Relaxed structures from a DFT study of La on Hf's site next to interstitial H in HfZrO4 (Pc); polar orthorhombic phase, Hf and Zr in alternate (001) planes

They can include metastable forms, forms that only their symmetry keeps from distorting, and reference structures, such as a clean host or a free molecule. Many lattices were held, and may come from another functional. Learned potentials proposed many of the starting structures, and made any amorphous part.

A supercell with the defect (1 H, 23 Hf, 1 La, 96 O and 24 Zr atoms, charge +1, net moment 1 μB), relaxed in HSE06:
145
Lattice="-5.2731 -10.1022 5.0861 -5.25 5.0511 -10.1482 5.2808 -5.0511 -10.1641" pbc="T T T"
Zr -0.146 -1.224 -17.728
O -1.37 -4.862 -16.49
O -1.388 0.188 -16.456
O -0.71 -2.2 -15.926
Hf -2.406 -6.209 -15.232
Hf 0.203 -3.885 -15.237
Hf -2.44 -1.172 -15.207
O -3.829 -5.244 -13.978
O -1.184 -4.854 -13.964
O -3.819 -0.166 -13.958
O -1.189 0.192 -13.955
O -1.898 -7.238 -13.44
O -4.545 -2.883 -13.419
O 0.711 -2.877 -13.431
O -1.927 -2.167 -13.403
O -4.483 -7.878 -13.151
Zr -2.771 -8.926 -12.652
Zr -0.155 -6.243 -12.702
Zr -2.769 -3.874 -12.683
Zr 2.46 -3.872 -12.728
Zr -0.149 -1.174 -12.702
Zr -2.769 1.195 -12.663
Zr -5.428 -6.193 -12.643
O 3.748 -5.031 -11.514
O -4.031 -10.3 -11.38
O -1.378 -9.923 -11.414
O -4.031 -5.237 -11.401
O 1.178 -5.218 -11.408
O -1.415 -4.874 -11.412
O -3.991 -0.242 -11.41
O -1.387 0.181 -11.408
O -0.698 -7.242 -10.88
O -3.326 -2.882 -10.853
O 1.996 -2.886 -10.87
O -5.96 -2.189 -10.886
O -0.683 -2.197 -10.88
O -5.987 -7.228 -10.836
O -3.337 2.137 -10.801
O -3.294 -7.956 -10.75
H -5.136 3.465 -10.464
Hf -2.455 -11.276 -10.152
Hf -5.081 -8.923 -10.152
Hf 0.207 -8.911 -10.194
Hf -2.41 -1.204 -10.155
Hf -2.445 -6.23 -10.139
Hf 2.712 -6.216 -10.116
Hf -5.07 -3.871 -10.136
Hf 0.168 -3.88 -10.148
Hf -5.014 1.023 -10.103
O -3.84 -10.294 -8.87
O -1.203 -9.878 -8.919
O -3.834 -5.246 -8.888
O 1.381 -5.237 -8.883
O -6.463 -4.876 -8.883
O -1.197 -4.873 -8.888
O -3.815 -0.224 -8.884
O -6.443 0.131 -8.873
O -1.198 0.17 -8.894
O 3.941 -5.001 -8.809
O -1.912 -12.273 -8.356
O 0.712 -7.92 -8.389
O 3.334 -7.293 -8.36
O 0.747 -2.844 -8.379
O -7.172 -2.204 -8.38
O -4.576 -7.937 -8.315
O -7.206 -7.217 -8.323
O -1.936 -7.209 -8.313
O -4.551 -2.894 -8.335
O -1.906 -2.198 -8.348
O -4.567 2.137 -8.326
Zr -0.102 -11.224 -7.765
Zr -2.834 -8.888 -7.638
Zr 2.489 -8.927 -7.609
Zr -0.159 -6.257 -7.599
Zr -5.424 -6.221 -7.604
Zr -8.03 -3.87 -7.605
Zr -2.777 -3.887 -7.61
Zr 2.473 -3.891 -7.604
Zr -5.407 -1.219 -7.577
Zr -0.156 -1.183 -7.601
Zr -2.777 1.189 -7.613
O 1.233 -10.246 -6.39
O -9.249 -5.384 -6.378
O -1.402 0.185 -6.351
O -4.055 -10.286 -6.313
O -1.399 -9.91 -6.314
O -4.03 -5.248 -6.335
O 1.224 -5.236 -6.332
O -1.399 -4.878 -6.331
O -6.647 -4.848 -6.325
O -4.022 -0.188 -6.335
O -0.758 -11.827 -5.857
O -8.512 -2.777 -5.889
O -3.346 -7.932 -5.79
O 1.912 -7.899 -5.793
O -0.724 -7.28 -5.795
O -5.99 -7.24 -5.793
O -3.337 -2.871 -5.797
O 1.912 -2.848 -5.815
O -5.932 -2.172 -5.768
O -0.711 -2.187 -5.786
O -3.347 2.19 -5.791
La 0.048 -13.838 -5.054
Hf -5.111 -8.908 -5.059
Hf 0.202 -8.944 -5.063
Hf -7.706 -6.218 -5.058
Hf -2.451 -6.237 -5.079
Hf -5.076 -3.882 -5.067
Hf 0.185 -3.873 -5.07
Hf -2.46 -1.182 -5.091
Hf -2.583 -11.241 -5.017
O -1.22 0.212 -3.865
O -3.872 -10.258 -3.772
O -1.251 -9.897 -3.795
O -3.832 -5.236 -3.83
O -6.463 -4.877 -3.811
O -1.197 -4.876 -3.824
O -3.843 -0.202 -3.815
O -9.088 -5.291 -3.746
O -1.858 -12.361 -3.366
O -4.562 -7.911 -3.266
O -7.178 -7.242 -3.253
O -1.935 -7.202 -3.256
O -4.547 -2.884 -3.259
O 0.704 -2.867 -3.265
O -1.901 -2.188 -3.285
Zr -0.147 -1.129 -2.666
Zr -0.145 -6.24 -2.558
Zr -2.779 -3.88 -2.569
Zr -2.793 -8.889 -2.517
Zr -5.421 -6.224 -2.531
O -4.045 -10.274 -1.26
O -4.013 -5.226 -1.282
O -1.356 -4.821 -1.256
O -1.423 -9.909 -1.24
O -3.359 -7.892 -0.707
O -5.983 -7.22 -0.696
O -3.304 -2.859 -0.741
O -0.616 -2.163 -0.607
Hf -2.462 -11.279 0.014
Hf -5.095 -8.909 -0.022
Hf -2.421 -6.225 -0.016
O -3.868 -10.263 1.233
O -3.827 -5.229 1.22
O -4.598 -7.939 1.837
